{"compound": "SrPd2As2", "space_group": "P4/nmm", "system": "(100) surface, 8.8 Å film", "method": "PBEsol", "work function [eV]": 3.98}
{"compound": "sudburyite (palladium antimonide)", "space_group": "P6₃/mmc, No. 194", "system": "(112̄0) surface plane, d_slab = 4.1 Å", "method": "LDA", "work function [eV]": 4.37}
{"compound": "TaSi2", "system": "(0001) film, about 11 Å thick, with Mo for the outermost Ta", "method": "PBEsol", "work function [eV]": 4.50}
{"compound": "C49-titanium disilicide(001)", "system": "d_slab = 7.1 Å", "lab value": "TiSi2 (Fddd): work function = 3.95 eV", "method": "revPBE", "work function [eV]": 4.17}